{"formula": "NbO4Ti(100) surface", "sg": "Pmma", "case": "5.8 Å thick film", "xc": "DFT-r2SCAN", "ionization energy [eV]": 4.05}
{"formula": "Mo2S10W3", "case": "neutral S vacancy (site 4 of 5) in a sheet, supercell of 30 atoms", "xc": "DFT-r2SCAN", "ionization energy [eV]": 5.82}
{"formula": "MoO2 (molybdenum dioxide)", "case": "thin (111)-oriented layer, thickness ~8 Å, S replacing the outermost O atoms", "xc": "MGGAC", "remark": "doubtful", "ionization energy [eV]": 6.12}
{"formula": "AlN (aluminum nitride)", "sg": "P42/mnm", "case": "(110) face, 13.1 Å thick film", "xc": "DFT (LDA)", "ionization energy [eV]": 5.93, "experiment": "AlN (P63mc): ionisation energy 9.5 eV (air-exposed epitaxial film, unchanged after sputter and anneal, synchrotron ARUPS)"}
{"formula": "Tl2TiO3", "sg": "Pnma", "case": "(100) surface, 18.9 Å film", "xc": "TASK", "ionization energy [eV]": 5.02}
{"formula": "TlInF3", "sg": "I4/mmm", "case": "(100) surface, 4.3 Å film", "xc": "DFT-HSE06", "ionization energy [eV]": 6.98}
{"formula": "PdS (palladium(II) sulfide)", "sg": "P42/mmc", "case": "(101) face, 15.1 Å thick film", "xc": "HISS", "ionization energy [eV]": 6.51}
{"formula": "AlIn3N5Sc(100) surface", "sg": "Imm2", "case": "3.4 Å thick film", "xc": "DFT-HSE06", "ionization energy [eV]": 5.09}
{"formula": "Be2N2Sr(100) surface", "sg": "I4/mcm", "case": "11.2 Å thick film", "xc": "HSE12", "ionization energy [eV]": 5.49}
{"formula": "Cd2HgO3(010) surface", "sg": "Imm2", "case": "16.2 Å thick film", "xc": "DFT-PBEsol", "ionization energy [eV]": 5.74}
{"formula": "CaMnCl4", "case": "sheet", "xc": "DFT-PBEsol", "ionization energy [eV]": 6.29}
{"formula": "Pb4SSe2Te(110) surface", "sg": "P4/mmm", "case": "15.4 Å thick film", "xc": "optPBE-vdW", "ionization energy [eV]": 4.48}